Computed values

Cd3Se2Te (P3m1, #156) by r2SCAN → electron effective mass 0.08 m_e
Hf3Co8Cu (R3m) by MACE-MPA-0 (machine-learned potential) → lowest zone-center optical phonon frequency (negative if imaginary) 63.30 cm^-1